Calculated properties

r²SCAN+rVV10 predicts that tetragonal Li4AgCl5 [I4/mmm] (remark: or more) has a hole effective mass in the heaviest direction of 50 m_0. r²SCAN+rVV10 predicts that rhombohedral ordered Ga2Ge0.5Si0.5S2 [R3m] (remark: or more) has a hole effective mass in the heaviest direction of 50 m_0. r2SCAN predicts that monoclinic KSbS2 [C2/c] has a hole effective mass in the heaviest direction of 2.029 m_0, a splitting between the top two valence bands at the VBM of 0.63 eV and a m*_max (electrons and holes, all directions) of 4.11 m_0. r²SCAN+rVV10 predicts that HgAl2Se4 [Fd-3m] has a hole effective mass in the heaviest direction of 0.55 m_0, a splitting between the top two valence bands at the VBM of 0.46 eV, a minimum CB to CB+1 separation ΔE_min around the CBM of 0.37 eV, a closest approach in energy of the top valence band to the next lower band around the VBM of 0.00 eV and an average effective mass of the heavier carrier of 0.55 m_0. r²SCAN+rVV10 predicts that tetragonal Tl2PtSiSe4 [I4/mcm] has a hole effective mass in the heaviest direction of 1.002 m_0, a splitting between the top two valence bands at the VBM of 0.51 eV, an average effective mass of the heavier carrier of 0.46 m_0 and a contrast between the preferred directions of electrons and holes of 14.4. r²SCAN+rVV10 gives tetragonal AgInSe2 a hole effective mass in the heaviest direction of 0.76 m_0, a splitting between the top two valence bands at the VBM of 0.18 eV, a minimum CB to CB+1 separation ΔE_min around the CBM of 2.24 eV and a closest approach in energy of the top valence band to the next lower band around the VBM of 0.10 eV. r²SCAN+rVV10 predicts that rhombohedral Sc2CI2 [R-3m] has a hole effective mass in the heaviest direction of 3.12 m_0, a splitting between the top two valence bands at the VBM of 0.00 eV, a minimum CB to CB+1 separation ΔE_min around the CBM of 2.16 eV, a closest approach in energy of the top valence band to the next lower band around the VBM of 0.00 eV and an average in-plane hole effective mass of 0.47 m_0. r²SCAN+rVV10 predicts that orthorhombic PbSbO2Br [Cmcm] has a hole effective mass in the heaviest direction of 1.81 m_0, a splitting between the top two valence bands at the VBM of 0.38 eV, a minimum CB to CB+1 separation ΔE_min around the CBM of 0.36 eV and a closest approach in energy of the top valence band to the next lower band around the VBM of 0.00 eV.